Calculations on K3Cs (110) (P4/mmm, #123) (film thickness 11.3 Å) with DFT-LDA yield a surface energy of 0.20 J m-2.